First-principles data

Pt3CoSi4 [Pm] by PBEsol => average distance from the Co site to its 10 nearest neighbors 2.545 Å
monoclinic CoPtGeSi [Pm, #6] by PBE => average distance from the Co site to its 10 nearest neighbors 2.565 Å